tetragonal molybdenum digermanide, point defect Mn_Mo, substituted fraction x = 1/9 by r2SCAN meta-GGA -> lattice constant a 3.318 Å, lattice constant c 8.208 Å, mean dopant-site bond length (CN = 10) 2.712 Å, change in average atomic volume 0.150 %
ordered Zn₀.₆Cd₀.₄S₀.₆Se₀.₄ (#71) by r2SCAN meta-GGA -> mean atomic volume 19.0 Å³ per atom
AgZnPS₄ (#82), point defect Si_P, substituted fraction x = 1/5 by mBEEF (remark: doubtful: it includes the strain energy of another functional's geometry) -> substitution energy -0.40 eV
Sc₆Pd₅In (#12), neutral point defect V_Pd (site 3 of 3), supercell size: 24 atoms by HSE06 hybrid DFT -> DOS within ~0.4 eV of EF 0.513 states/eV per atom
MgY₂Pd₃Al₄ (#115), neutral point defect V_Y, supercell size: 40 atoms by DFT-LDA -> DOS within ~0.4 eV of EF 0.590 states/eV per atom
CaTlBr₃, atomically thin sheet by HISS -> CBM depth below vacuum 2.37 eV
corundum-type titanium(III) oxide (#167), point defect Au_Ti, 3.57% Au doping by r2SCAN meta-GGA -> lattice constant a 5.106 Å, lattice constant c 13.82 Å, mean dopant-site bond length (CN = 6) 2.476 Å, change in average atomic volume 0.818 %
Sr₂MgPd₃Ge₄ (#21), point defect La_Sr, substituted fraction x = 1/6 by HSE06 hybrid DFT -> substitution energy -1.18 eV
DyCuSb2 (P4/nmm) by WC -> DOS within ~0.2 eV of EF 4.165 states/eV per atom, spin polarization near the Fermi level -93.07 %, largest on-site spin moment 4.690 μ_B
Cu₂ZnGaTe₄ (#121), point defect Mn_Cu, substituted fraction x = 1/8 by r2SCAN meta-GGA -> DOS within ~0.4 eV of EF 0.375 states/eV per atom, spin polarization near the Fermi level 7.91 %, net spin magnetic moment per cell 4.682 μ_B, largest on-site spin moment 4.403 μ_B
ZrPtGa (#189) by r2SCAN meta-GGA -> mean atomic volume 17.6 Å³ per atom
HfPd₉Sn₂ (#123), point defect Zn_Sn, substituted fraction x = 1/4 by HSE06 hybrid DFT (remark: doubtful: it includes the strain energy of another functional's geometry) -> substitution energy 0.65 eV
FeCo₂Ga (#225), point defect Pt_Fe, substituted fraction x = 1/8 by r2SCAN meta-GGA (remark: doubtful: it includes the strain energy of another functional's geometry) -> substitution energy 0.74 eV
NiAuZn₆ (#123), neutral point defect Oᵢ, 32-atom cell, chemical potentials of the pure elements by HSE06 hybrid DFT (remark: doubtful: it includes the strain energy of another functional's geometry) -> E_f 0.83 eV
CsK₂At₃(10-10) surface (#164), film 18.1 angstroms in thickness by HISS -> theoretical Eg^dir 3.306 eV
zinc-blende HgSe (F-43m), Mg substituting for Hg, 1 in 16 by HSE06 hybrid DFT -> theoretical occupied-unoccupied gap 0.000 eV